DFT results

ordered PbGe0.25Sn0.75 (P2), [001] axis strained uniaxially by +1% | LDA | density of states within about 0.2 eV of the Fermi level 0.123 states/eV per atom | energy relative to the unstrained cell 0.376 meV/atom | uniaxial stress, positive in tension 0.396 GPa
AuAg2In2 (Aea2) | GGA-PBE (remark: doubtful) | density of states within about 0.2 eV of the Fermi level 0.377 states/eV per atom